{"compound": "AlN", "space_group": "F-43m, no. 216", "system": "tensile axis ∥ [111], all other σij = 0", "method": "r2SCAN meta-GGA", "strain energy (at 15% tensile strain) [meV/atom]": 262.9, "strain energy (at 16.2% tensile strain) [meV/atom]": 297.1, "strain energy (at 17.5% tensile strain) [meV/atom]": 330.2}
{"compound": "InN in the P63mc structure containing 8.9×10²⁰ oxygen impurities per cubic centimeter on 2.78% of the nitrogen lattice positions", "system": "periodic dopants in the neutral charge state, lattice vectors of the r2SCAN-relaxed undoped host, spin-orbit effects omitted", "method": "HSE06 on r²SCAN geometries", "remark": "not checked against measurements", "shift of the valence band edge on doping (aligned at the host's cores) [eV]": -0.046, "spectral weight kept by the valence band edge [%]": 95, "share of the valence band edge on O [%]": 0.4, "shift of the conduction band edge on doping (aligned at the host's cores) [eV]": -0.175, "spectral weight kept by the conduction band edge [%]": 99, "share of the conduction band edge on O [%]": 1.1}
{"compound": "surface step Co(Me-amd)* → Co* + Me-amd* on the Co(0001) surface", "system": "Me-amd: N,N'-dimethylacetamidinate", "method": "harmonic transition-state theory on rev-vdW-DF2", "remark": "this method missed its lab check on barriers; the saddle has no imaginary mode on a rigid slab", "log10 of the forward rate constant in s⁻¹ (200 °C)": 10.8, "log10 of the forward rate constant in s⁻¹ (300 °C)": 11.1, "log10 of the forward rate constant in s⁻¹ (400 °C)": 11.4, "log10 of the backward rate constant in s⁻¹ (300 °C, per site at unit coverages)": 10.6}
{"compound": "hexagonal BN", "system": "boron-site magnesium adjacent to a nitrogen-on-boron antisite (Mg(B)–N(B)), at the measured lattice, charge +1, C1 symmetry, atom: the defect's N, with 3 N as neighbours", "method": "DFT (PBEsol)", "single-atom (Einstein) wavenumber (stiffest axis, with all other atoms held) [cm-1]": 1181}